Within r²SCAN, Zr$_3$Co$_4$Ge$_2$Si$_2$ (Immm, orthorhombic) is found to have a mean energy for a set of vacant lattice sites of 2.23 eV.